Calculated properties

Compound & Space group & System & Functional & Remark & Result \\
\hline
C6H4INO & P2_1 & - & GW (G₀W₀@r2SCAN) & - & calculated band gap 2.12 eV \\
MgNdNi2P2 & P-3m1 & - & r2SCAN & doubtful: it relaxed to a cell whose proportions differ from the given one's by over 8% & magnetic moment 0.51 μB per atom \\
Cd3Hg2Zn3S8 & P3m1 & -1.5% uniaxial deformation along [0001], cell otherwise fixed & PBEsol & - & hole mass (harmonic mean over directions) 0.275 m_e; energy relative to the unstrained cell 2.174 meV/atom; uniaxial stress, positive in tension -1.814 GPa \\
Sc4In4Te7Se & R3m & - & LDA & doubtful: it includes the strain energy of another functional's geometry & formation energy -0.86 eV per atom \\
NiOF3 & C2/m & - & rVV10 & - & magnetic moment 0.40 μB per atom \\
Pd5Cu4 & I4/mmm & - & EAM (force field) & - & shear modulus (Hill average) 42.09 GPa; Young's modulus (Hill average) 116.0 GPa; elastic constant C11 233.0 GPa; elastic constant C12 99.44 GPa; elastic constant C13 144.3 GPa; elastic constant C33 181.3 GPa \\
Eu2AuZn2Sb3 & P6_3/mmc & 0.5 GPa & r2SCAN & - & density of states within about 0.4 eV of the Fermi level 1.479 states/eV per atom; spin polarisation near the Fermi level 93.68 %; largest spin moment on one atom 6.522 μB \\
Rb2InBiBr6 & Fm-3m & - & HSE06 & - & volume 41.6 Å³ per atom \\
Ca2NbN3 & C2/c & biaxially strained by -1% in the (010) plane & r2SCAN & - & energy relative to the unstrained cell 1.875 meV/atom; mean in-plane stress, positive in tension -1.691 GPa \\
OsTlBr6 & R-3m & lattice parameters set to OsTlCl6 values & GW (G₀W₀@r2SCAN) & - & calculated band gap 1.00 eV \\
Pd2AuIn & P4/mmm & - & r2SCAN & - & density of states within about 0.2 eV of the Fermi level 0.173 states/eV per atom; mean Fermi velocity 6.327 10⁵ m/s; shear modulus (Hill average) 56.87 GPa; Young's modulus (Hill average) 151.9 GPa; elastic constant C11 211.6 GPa; elastic constant C12 118.4 GPa \\
MoWSi2C4 & P3m1 & - & r2SCAN-L & - & density of states within about 0.2 eV of the Fermi level 0.452 states/eV per atom \\
Ti6CoS2 & P-62m & - & PBEsol & - & density of states within about 0.2 eV of the Fermi level 0.670 states/eV per atom \\
WPtSe2Te2 & P-3m1 & - & HLE17 & - & calculated band gap 0.00 eV \\
Ga3Al5Sb7As & R3m & - & mBEEF & doubtful: it includes the strain energy of another functional's geometry & formation energy -0.28 eV per atom \\
delafossite AgScO2 & - & - & PBEsol & - & formation energy -2.35 eV per atom \\
InYPd5AsP & P4mm & - & r2SCAN-L & - & density of states within about 0.2 eV of the Fermi level 0.416 states/eV per atom \\
B4P3Sb & Amm2 & - & r2SCAN & - & formation energy -0.16 eV per atom \\
Li2SrCrO4 & I-42m & - & r2SCAN & - & calculated band gap 1.90 eV \\
ordered Hf2.5Ti1.5Mo3 & Pm & - & r2SCAN & - & lattice constant a 7.405 Å; lattice constant b 4.537 Å; lattice constant c 7.935 Å; density 10.74 g/cm³; mean distance to the nearest neighbour 2.765 Å; β of the conventional cell 110.9 ° \\
C10H8N2O2Se & P-1 & - & optB88-vdW & doubtful: it includes the strain energy of another functional's geometry & formation energy -0.07 eV per atom \\
Sr2HgAsSb & Cmc21 & +1% biaxial strain in the (001) plane & r2SCAN & - & energy relative to the unstrained cell 1.551 meV/atom; mean in-plane stress, positive in tension 0.822 GPa \\
Na2InAlSe4 & I-4 & - & N12-SX & - & electron effective mass 0.26 electron masses \\
BaLaNO & R3m & - & PBEsol+D3(BJ) & - & calculated smallest direct gap 0.895 eV \\